Computed values

formula	symmetry	case	method	remark	result
Si₇C₅Ge₂	Imm2, orthorhombic	neutral silicon monovacancy (site 3 of 4), periodic cell with 28 atoms	HSE06	-	density of states within about 0.4 eV of the Fermi energy 0.123 states/eV per atom
Ag9Ga2Sn16	I4mm	middle pair	optPBE-vdW	-	density of states within about 0.4 eV of the Fermi energy 0.406 states/eV per atom
Al₅CuMn₄	P4/mmm, tetragonal	neutral aluminum on the manganese site (site 2 of 2), periodic cell with 40 atoms	N12	-	density of states within about 0.4 eV of the Fermi energy 0.570 states/eV per atom; spin polarization near EF -27.30 %; net spin magnetization integrated over the cell 32.7 μ_B; highest spin moment of any atom 2.325 μ_B
In₃Ti₅	Cmmm, orthorhombic	tin incorporated on the indium sublattice (next to 4 In and 8 Ti), 1 of 12 replaced	r²SCAN	-	density of states within about 0.4 eV of the Fermi energy 1.133 states/eV per atom
BaSrPbGe	C2	-	HSE06	-	density of states within about 0.4 eV of the Fermi energy 0.313 states/eV per atom
ZnRh₆Ir	P4/mmm, tetragonal	-	LDA	-	density of states within about 0.4 eV of the Fermi energy 1.090 states/eV per atom
CoIrSi	P4/nmm, tetragonal	ruthenium incorporated on the iridium sublattice, 1 of 8 replaced	HLE17	doubtful: a missing or small moment may come from starting with too little spin, or none	density of states within about 0.4 eV of the Fermi energy 1.094 states/eV per atom
BiCuYb	Cmc2₁, orthorhombic	zinc incorporated on the copper sublattice, 1 of 8 replaced	mBEEF	doubtful	density of states within about 0.4 eV of the Fermi energy 0.204 states/eV per atom